alpha-cristobalite BeF2, (001) slab, slab thickness = 9.9 Å
functional: GGA-PBEsol
conduction band minimum below the vacuum level: 2.49 eV

ceria (CeO2) in Fm-3m, (110) surface, 9.5 Å film
functional: HISS
conduction band minimum below the vacuum level: 2.33 eV
lab value: CeO2 (Fm-3m): electron affinity 4 eV (from conduction band minimum versus vacuum)

NaP in No. 19, (001) slab, slab thickness = 5.0 Å
functional: DFT-LDA
conduction band minimum below the vacuum level: 1.76 eV

Sn2OFBr in No. 67, (110) slab, slab thickness = 10.3 Å
functional: MS-B86bl
conduction band minimum below the vacuum level: 2.95 eV

Cd3Hg2STe4 in No. 160, (11-20) slab, slab thickness = 4.5 Å
functional: EV93
conduction band minimum below the vacuum level: 3.15 eV

MgCdZnTe3 in No. 8, (010) slab, slab thickness = 8.9 Å
functional: GGA-PBEsol
conduction band minimum below the vacuum level: 3.54 eV

ordered Mg0.5Zn0.5Se in No. 122, (110) slab, slab thickness = 6.2 Å
functional: r2SCAN meta-GGA
conduction band minimum below the vacuum level: 3.23 eV

InAl2P2Sb in No. 119, (100) slab, slab thickness = 8.2 Å
functional: GGA-PBEsol
conduction band minimum below the vacuum level: 4.21 eV

Mg2ZnTe3 in No. 9, (010) slab, slab thickness = 13.4 Å
functional: GGA-PBEsol
conduction band minimum below the vacuum level: 3.54 eV

Mg2GeSiN4 in No. 31, (010) slab, slab thickness = 11.4 Å
functional: PBEsol+D3(BJ)
conduction band minimum below the vacuum level: 2.10 eV

GaAl4Sb5 in I-4m2, (100) surface, 8.7 Å film
functional: GGA-PBEsol
conduction band minimum below the vacuum level: 4.19 eV

α-CuAlBr4 in P-42c, (101) surface, 5.0 Å film
functional: PBEsol+D3(BJ)
conduction band minimum below the vacuum level: 2.78 eV

LiAuS2 in No. 12, (010) slab, slab thickness = 12.4 Å
functional: HSEsol
conduction band minimum below the vacuum level: 4.11 eV

AlB2N2P in No. 119, (100) slab, slab thickness = 8.9 Å
functional: DFT-LDA
conduction band minimum below the vacuum level: 4.24 eV

HgZn2S3 in No. 160, (11-20) slab, slab thickness = 5.8 Å
functional: WC
conduction band minimum below the vacuum level: 3.80 eV

HfTeH2 in No. 160, (11-20) slab, slab thickness = 8.9 Å
functional: LAK
conduction band minimum below the vacuum level: 3.79 eV

Sr2NbN3 in No. 15, (001) slab, slab thickness = 18.7 Å
functional: r2SCAN meta-GGA
conduction band minimum below the vacuum level: 1.85 eV

SnSSe, sheet
functional: rSCAN
conduction band minimum below the vacuum level: 5.22 eV

BeCdSe2 in No. 31, (100) slab, slab thickness = 9.7 Å
functional: r2SCAN meta-GGA
conduction band minimum below the vacuum level: 3.60 eV

Ba2Si in Pnma, (010) surface, 5.3 Å film
functional: r2SCAN meta-GGA
remark: doubtful: the result may have an error that comes from the set-up or the analysis
conduction band minimum below the vacuum level: 1.96 eV

MgAg2SiS4 in I-42m, (100) surface, 5.5 Å film
functional: r2SCAN meta-GGA
conduction band minimum below the vacuum level: 3.25 eV

Sr2MgS3 in P-3m1, (10-10) surface, 3.5 Å film
functional: DFT-LDA
conduction band minimum below the vacuum level: 2.75 eV

Sc2TiO5 in Cmcm, (001) surface, 10.0 Å film
functional: HSE06 hybrid DFT
conduction band minimum below the vacuum level: 3.13 eV

Tl2Cu2HfSe4 in No. 12, (010) slab, slab thickness = 3.8 Å
functional: r2SCAN meta-GGA
conduction band minimum below the vacuum level: 3.95 eV